Task: estimate the RPBE//r2SCAN+rVV10 result for the reaction O-AlMe2* + OH → O-AlMe(OH)* + Me (ligand's substitution by a radical; following O-H* + AlMe3 → O-AlMe2* + CH4; the grafted Al is bonded to one O and one OH of the surface) on (101) face of α-cristobalite (SiO2) bearing 4.9 single silanols (≡Si–OH) per square nanometre (1.63 nm² supercell) (remark: not checked against measurements).
Answer: overall reaction energy ΔE (isolated reactants → isolated products) -2.27 eV, E_rxn at the preferred site among those considered (non-interacting reactants to non-interacting products) -2.38 eV, energy of reaction with all products still adsorbed, relative to the isolated reactants -2.18 eV and energy of desorption of the volatile reaction product -0.09 eV

Task: estimate the rev-vdW-DF2//r2SCAN+rVV10 result for the reaction O-Hf(NEtMe)3* → O-HfH(NEtMe)2* + MeN=CHMe (β-hydride elimination; following O-H* + Hf(NEtMe)4 → O-Hf(NEtMe)3* + HNEtMe; the grafted Hf is bonded to two O of the surface) on hydroxylated m-HfO2(-111), OH_t = 2.3 nm⁻² and OH_br = 2.3 nm⁻² (t = terminal, br = bridging) (1.31 nm² surface cell) (remark: not checked against measurements).
Answer: overall reaction energy, products separated 2.08 eV, best-site reaction energy, products separated 1.72 eV, ΔEr to the adsorbed product state, prior to desorption 1.62 eV and desorption energy of the volatile product 0.46 eV

Q: What does r2SCAN on HSE06 geometries give for the (Va_In–W_In) defect complex in IGZO [P2/m] (Ga and Zn ordered in rows, charge +1, spin 1/2, on the In site with 6 O at a mean 2.19 Å and the In site with 6 O at a mean 2.19 Å, about C1 symmetry, nucleus: In with 6 O at 2.14 to 2.22 Å, 5.06 Å from the atom with the most spin) (remark: the isotropic part lacks core polarization)?
A: The A_iso(¹¹⁵In) is -6.20 MHz and the ¹¹⁵In anisotropic HF coupling A_aniso (A∥ = A_iso + 2A_aniso) is 0.30 MHz.

Task: estimate the r2SCAN+rVV10 result for a C atom (bonded to 2 C, and to 3 Mo of the surface; one of 2 alike) of intact adsorbed 3-hexyne on bare Mo(110) (coverage 0.89 per nm²).
Answer: length of the shortest carbon–carbon bond 1.41 angstrom, longest C–C bond 1.51 angstrom, length of the shortest bond from carbon to surface molybdenum 2.14 angstrom, length of the longest bond from carbon to surface molybdenum 2.32 angstrom and height z (z = 0 at the top heavy atom of the adsorbate-free surface) 1.6 angstrom

Task: estimate the rev-vdW-DF2 result for NH2NH adsorbed on the Ru(0001) surface with 1.3 preadsorbed Cp ligands per nm² (surface cell area 1.59 nm²) (remark: this method missed its lab check on clean surfaces; the clean surface's cell may differ in width).
Answer: coverage-induced change in adsorption energy from the clean surface (positive if weaker) 0.24 eV

Task: estimate the DFT-HSE06 result for a vacancy of Al in θ-Al2O3 [C2/m] (charge -1, spin 1, on the Al site with 4 O at a mean 1.77 Å, about C2h symmetry, nucleus: Al with 4 O at 1.73 to 1.80 Å, 3.2 Å from the atom with the most spin, mean of 2 alike).
Answer: site spin magnetisation (Voronoi-cell integration) -0.001 electrons

Task: estimate the HSE06-D3(BJ)//r2SCAN+rVV10 result for the etch step (*Si)2(*SiCl)SiCl + MeOH(g) → (*Si)2(*SiCl)Si(OCH3) + HCl(g) (MeOH replacing Cl) on dimerized Si(100)-(2×1) with one terminal Si-Cl bond per dimer atom (1.18 nm² surface cell) (remark: its k-points omit Γ, so the gap may be too wide).
Answer: calculated HOMO–LUMO gap of the thin slab before the step, including surface states 1.95 eV, E_HOMO (slab, before reaction, vs. vacuum) -6.55 eV, slab LUMO energy vs. vacuum before the reaction step -4.60 eV, calculated thin-slab bandgap (transition state, surface states included) 1.94 eV, calculated electronic gap of the thin product slab (surface states included, no gas-phase products present) 1.95 eV and vacuum-referenced energy of the slab's highest occupied state after reaction and desorption of any volatile product -6.24 eV

Q: What does PBE0-D3(BJ)//ωB97X-D3(BJ) give for the exchange reaction IrF6(g) + Zn(C2H5)2(g) → Ir(C2H5)F5(g) + Zn(C2H5)F(g) (remark: not checked against measurements; strong spin-orbit coupling is left out)?
A: The heat of reaction ΔH at 298 K is -138.1 kJ/mol.

Q: What does PBEsol on rescaled r2SCAN geometries give for a freestanding 3.03-nm-thick (110)-oriented thin film of copper [Fm-3m] (24 monolayers, 300 K, transport along [001]) (remark: not checked against measurements)?
A: The ballistic conductance per unit width is 36.1 G₀/nm, the Sharvin conductance per unit area is 0.924 ×10¹⁵ S/m², the Sharvin conductance per unit area relative to the bulk value is 0.826 and the fraction of bulk conductivity at the same constant scattering time is 0.741.